At the DFT (r2SCAN) level, orthorhombic TiGe in Cmcm shows an average net Bader charge per Ti atom of 1.26 e and an average net Bader charge per Ge atom of -1.26 e. According to r²SCAN+U, Ni2PdO4 in Cmmm has an average net Bader charge per Ni atom of 1.33 e, an average net Bader charge per Pd atom of 1.44 e and an average net Bader charge per O atom of -1.03 e.